Computed values

[LAK ΔSCF on r2SCAN geometries] amorphous 5:1:6 indium-gallium-zinc oxide, O atom (of a hydroxyl; neighbours Zn at 2.03 Å (which has 4 O), In at 2.28 Å (5 O), In at 2.28 Å (5 O); H at 0.986 Å; 0.99 Å from the defect) at an O vacancy holding two H (charge 0; as one H on metal and a hydroxyl; the missing O was bonded to 2 In and 1 Ga; nearest metals Ga at 1.9 Å, In at 2.3 Å, In at 2.5 Å, Zn at 3.2 Å and Zn at 3.8 Å) (remark: a learned potential made the glass; it may ionize in a larger cell): O 1s core-level binding energy shift relative to the O average in the defect-free film = 1.26 eV
[B3LYP-D4/C-PCM] the aqueous cleavage of the Ge-Ge bond of Ge(OH)2-Ge on an edge of a ten-atom cage cut from germanium and capped with H, as on a (100) face (a cluster model of germanium) by HF2⁻, 3 further explicit waters, etchant at 1 mol/L, associative path (remark: this method missed its lab check; ωB97M-V's barriers for Ge and SiGe are far above those from measured etch rates): Gibbs free energy increase at 25 °C between the two points that define the ωB97M-V barrier = 121.5 kJ mol⁻¹